Calculated properties

When Co substituting for Ga in InGaZnO4 (R3m) (1 in 4) is calculated with DFT (r2SCAN) (remark: doubtful), the substitution energy is 2.7 eV.
We ran HSE06+D3(BJ) on a Si dopant on an As site (Si_As) (next to 3 Se) in As₂SSe₂ (P-1) (1 in 12) (remark: doubtful: it includes the strain energy of another functional's geometry) and found that its substitution energy is 0.1 eV.
When Br substituting for Se (5-fold site) in SrYAgSe3 (Cmcm) (1 in 18) is calculated with AM05 (remark: doubtful: it includes the strain energy of another functional's geometry), the substitution energy is 0.7 eV.
We ran DFT (r2SCAN) on a Sb dopant on a Ge site (Sb_Ge) in GeHfO₈Ti₂ (Pmm2) (1 in 4) and found that its substitution energy is 1.4 eV.